First-principles data

crystal & symmetry & functional & remark & E_f [eV atom⁻¹] \\
\hline
TiNbCu2 & P4mm, tetragonal & GGA-PBEsol & - & -0.01 \\
ZrSiC2 & P3m1, trigonal & GGA-PBE & - & -0.07 \\
TaMoSe2Te2 & P-6m2, hexagonal & DFT-LDA & doubtful: it includes the strain energy of another functional's geometry & -0.44 \\
W5GeSi9 & Fmm2, orthorhombic & GGA-PBE & - & -0.28 \\